DFT results

Au7Sn2Ge2 (C2/m)
functional: DFT (r2SCAN)
average volume per atom: 20.6 Å^3/atom

AlCaIn (Pnma, no. 62)
functional: DFT (r2SCAN)
ħω_p (intraband, unscreened): 3.39 eV
lowest bare plasma energy over all polarisations: 2.60 eV
first (lowest) plasmon energy: 12.06 eV
αs (opaque sample): 42 %
visible light transmittance of a 10 nm film: 15 %
energy width ΔE of the hyperbolic window: 0.00 eV